Calculated properties

compound	case	method	remark	segregation energy from a substitutional site in bulk WSi2 (negative if bound) [eV]
Al replacing Si at the (211) twin in C11b-structured WSi2	Si substitutional site, 1.2 Å off the boundary plane, 1 solute/0.85 nm²	DFT-r2SCAN	not checked against measurements	0.05